DFT results

DFT-r2SCAN gives V2MoCr [P4/mmm] a mean Bader charge (V) of 0.54 e, a mean Bader charge (Mo) of -0.73 e and a mean Bader charge (Cr) of -0.36 e.